DFT results

formula & case & functional & remark & mean energy of the lowest minority-spin Ti d level in the conduction band (above the valence band edge) [eV] & bottom of the lowest minority-spin Ti d level in the conduction band (above the valence band edge) [eV] & top of the lowest minority-spin Ti d level in the conduction band (above the valence band edge) [eV] & filling of the lowest minority-spin Ti d level in the conduction band [%] & share on Ti of the lowest minority-spin Ti d level in the conduction band [%] \\
\hline
InGaZnO$_4$:Ti (R3m, 25% substitution on the Ga site, [Ti] = 3.1×10²¹ cm⁻³) & crystal with Ga and Zn in separate layers, periodic array of neutral dopants, at the undoped r2SCAN lattice, no spin-orbit coupling & r2SCAN & not checked against measurements; dopant states pin the Fermi level, so the carrier count is an estimate & 3.93 & 3.73 & 4.02 & 0.0 & 68 \\
InGaZnO$_4$:Ti (R3m, 25% substitution on the In site, [Ti] = 3.1×10²¹ cm⁻³) & crystal with Ga and Zn in separate layers, periodic array of neutral dopants, at the undoped r2SCAN lattice, no spin-orbit coupling & r2SCAN & not checked against measurements; dopant states pin the Fermi level, so the carrier count is an estimate & 3.89 & 3.62 & 4.01 & 0.0 & 72 \\
C2/m β-Ga$_2$O$_3$ with 2.5% Ti substitution on the Ga sublattice (9.5×10²⁰ dopants/cm³) & periodic array of neutral dopants, site beside 6 O, at the undoped r2SCAN lattice, no spin-orbit coupling & r2SCAN & not checked against measurements; dopant states pin the Fermi level, so the carrier count is an estimate & 5.04 & 4.91 & 5.14 & 0.0 & 76 \\